r2SCAN predicts that MnSiN2 (space group Pna21) (+0.5% biaxial strain in the (010) plane) has a distance from nitrogen to the furthest atom in its first coordination sphere of 1.752 angstrom and a perpendicular strain ε$_⊥$ along the (010) normal of -0.427 %.
PBE gives InGa$_2$N$_3$ (space group Cm, No. 8) (ε$_{biax}$ = -1% in the (100) plane) a distance from nitrogen to the furthest atom in its first coordination sphere of 2.188 angstrom and a perpendicular strain ε$_⊥$ along the (100) normal of 0.804 %.
rev-vdW-DF2 predicts that AlBN$_2$ (space group Amm2, No. 38) (P = 2 GPa) has a distance from nitrogen to the furthest atom in its first coordination sphere of 1.559 angstrom and a relative change in volume ΔV/V$_0$ of -4.874 %.
PBE predicts that BiSbN$_2$Cl$_2$ (space group Cmmm, No. 65) (P = 1.5 GPa) has a distance from nitrogen to the furthest atom in its first coordination sphere of 2.292 angstrom and a relative change in volume ΔV/V$_0$ of -2.148 %.
PBE gives In2Ga3AlN6 (space group Cm) (-1.2% biaxial strain in the (100) plane) a distance from nitrogen to the furthest atom in its first coordination sphere of 2.182 angstrom and a perpendicular strain ε$_⊥$ along the (100) normal of 0.930 %.
PBEsol predicts that TaNbN2 (space group C2/m) (+3% biaxial strain in the (001) plane) has a distance from nitrogen to the furthest atom in its first coordination sphere of 2.269 angstrom and a perpendicular strain ε$_⊥$ along the (001) normal of -1.848 %.
PBEsol predicts that ordered Ge$_{1.5}$Si$_{1.5}$N$_4$ (space group C2, No. 5) (-4.5% [001] uniaxial strain) has a distance from nitrogen to the furthest atom in its first coordination sphere of 1.871 angstrom and a mean transverse normal strain of 1.589 %.
PBEsol predicts that NbMoN$_2$ (space group Pmm2, No. 25) (ε$_{biax}$ = -3.6% in the (001) plane) has a distance from nitrogen to the furthest atom in its first coordination sphere of 2.177 angstrom and a perpendicular strain ε$_⊥$ along the (001) normal of 2.362 %.
r2SCAN predicts that YScIn$_2$N$_4$ (space group Cm, No. 8) (ε$_{biax}$ = -2% in the (100) plane) has a distance from nitrogen to the furthest atom in its first coordination sphere of 2.381 angstrom and a perpendicular strain ε$_⊥$ along the (100) normal of 1.043 %.
PBEsol gives ZrTi5N6 (space group C2/m) (+1% uniaxial strain along [100]) a distance from nitrogen to the furthest atom in its first coordination sphere of 2.204 angstrom and a mean transverse normal strain of -0.251 %.
PBEsol predicts that YSc2GaN4 (space group C2/m) (-3.6% uniaxial strain along [001]) has a distance from nitrogen to the furthest atom in its first coordination sphere of 2.686 angstrom and a mean transverse normal strain of 1.284 %.
PBE gives Ta2NbCN2 (space group Pm) (+1.5% biaxial strain in the (100) plane) a distance from nitrogen to the furthest atom in its first coordination sphere of 2.217 angstrom and a perpendicular strain ε$_⊥$ along the (100) normal of -1.039 %.
PBE predicts that GeSi$_2$N$_4$ (space group Pm, No. 6) (+1% [100] uniaxial strain) has a distance from nitrogen to the furthest atom in its first coordination sphere of 1.866 angstrom and a mean transverse normal strain of -0.271 %.
PBE+D3(BJ) predicts that B$_2$NP (space group Cm, No. 8) (-1.2% [001] uniaxial strain) has a distance from nitrogen to the furthest atom in its first coordination sphere of 1.533 angstrom and a mean transverse normal strain of 0.277 %.
r²SCAN+rVV10 gives Al$_3$B$_4$N$_7$ (space group Cm, No. 8) (P = 8 GPa) a distance from nitrogen to the furthest atom in its first coordination sphere of 1.579 angstrom and a relative change in volume ΔV/V$_0$ of -13.25 %.
PBEsol predicts that Hf$_3$Nb$_2$WN$_6$ (space group Cmmm, No. 65) has a distance from nitrogen to the furthest atom in its first coordination sphere of 2.226 angstrom.
rev-vdW-DF2 gives BN (space group Fmm2) (-2% uniaxial strain along [010]) a distance from nitrogen to the furthest atom in its first coordination sphere of 1.449 angstrom and a mean transverse normal strain of -0.003 %.
PBEsol gives InGa$_5$N$_6$ (space group Cm, No. 8) (ε$_{biax}$ = +4.5% in the (001) plane) a distance from nitrogen to the furthest atom in its first coordination sphere of 2.161 angstrom and a perpendicular strain ε$_⊥$ along the (001) normal of -3.616 %.
PBEsol predicts that Sc$_3$Ta$_3$Al$_2$N$_2$ (space group Amm2, No. 38) (+3% [100] uniaxial strain) has a distance from nitrogen to the furthest atom in its first coordination sphere of 2.283 angstrom and a mean transverse normal strain of -0.823 %.
PBEsol gives orthorhombic MgSiN$_2$ (space group Pna2$_1$, No. 33) (+3% [100] uniaxial strain) a distance from nitrogen to the furthest atom in its first coordination sphere of 1.781 angstrom and a mean transverse normal strain of -0.777 %.
PBE predicts that InGa$_2$Al$_3$N$_6$ (space group Cm, No. 8) (P = 8 GPa) has a distance from nitrogen to the furthest atom in its first coordination sphere of 2.106 angstrom and a relative change in volume ΔV/V$_0$ of -4.183 %.
PBEsol predicts that TaNb$_3$CN$_3$ (space group Pmm2, No. 25) (+0.5% [001] uniaxial strain) has a distance from nitrogen to the furthest atom in its first coordination sphere of 2.277 angstrom and a mean transverse normal strain of -0.117 %.
rev-vdW-DF2 predicts that AlB$_3$N$_4$ (space group Pmm2, No. 25) (P = 0.5 GPa) has a distance from nitrogen to the furthest atom in its first coordination sphere of 1.585 angstrom and a relative change in volume ΔV/V$_0$ of -1.503 %.
r2SCAN gives ordered Sn$_{1.5}$GeSi$_{0.5}$N$_4$ (space group Pm, No. 6) (ε$_{biax}$ = +2% in the (001) plane) a distance from nitrogen to the furthest atom in its first coordination sphere of 2.103 angstrom and a perpendicular strain ε$_⊥$ along the (001) normal of -1.961 %.
PBEsol gives ordered In$_{0.5}$Ga$_{0.5}$N (space group Cm, No. 8) (ε$_{biax}$ = +1.2% in the (010) plane) a distance from nitrogen to the furthest atom in its first coordination sphere of 2.206 angstrom and a perpendicular strain ε$_⊥$ along the (010) normal of -0.888 %.
PBEsol predicts that Sc2InN3 (space group Immm) (-2.4% biaxial strain in the (001) plane) has a distance from nitrogen to the furthest atom in its first coordination sphere of 2.326 angstrom and a perpendicular strain ε$_⊥$ along the (001) normal of 1.531 %.
PBE predicts that Ga$_2$B$_3$N$_3$P$_2$ (space group Cm, No. 8) (P = 5 GPa) has a distance from nitrogen to the furthest atom in its first coordination sphere of 1.821 angstrom and a relative change in volume ΔV/V$_0$ of -2.667 %.
PBEsol predicts that CuAlNBr (space group I212121) (-0.8% biaxial strain in the (001) plane) has a distance from nitrogen to the furthest atom in its first coordination sphere of 1.898 angstrom and a perpendicular strain ε$_⊥$ along the (001) normal of 0.761 %.
PBEsol gives Nb$_2$Ti$_2$CN$_3$ (space group Cmmm, No. 65) (-2.25% [001] uniaxial strain) a distance from nitrogen to the furthest atom in its first coordination sphere of 2.236 angstrom and a mean transverse normal strain of 0.696 %.
r2SCAN predicts that ordered ZrTa$_{0.5}$Nb$_{0.5}$N$_2$ (space group Pmm2, No. 25) has a distance from nitrogen to the furthest atom in its first coordination sphere of 2.306 angstrom.
PBEsol gives α-NaH$_2$N a distance from nitrogen to the furthest atom in its first coordination sphere of 1.035 angstrom.
PBEsol predicts that In$_2$NSb (space group Cm, No. 8) (-2.4% [100] uniaxial strain) has a distance from nitrogen to the furthest atom in its first coordination sphere of 2.253 angstrom and a mean transverse normal strain of 0.753 %.